DFT results

r²SCAN predicts that the (100) surface of Fe3RhPd2 [Cmmm] (3.8 Å film) has a work function of 4.67 eV.

r²SCAN-L gives ordered ScP0.5As0.5 [P4/mmm, tetragonal] a N(E) within ~0.4 eV of E_F of 0.115 states/eV per atom.